Simulation summary

Calculations on tetragonal ordered Sn$_{0.1}$Si$_{0.9}$(130) surface in I$\bar{4}$, No. 82 with DFT-r2SCAN yield a surface energy of 1.43 J/m2.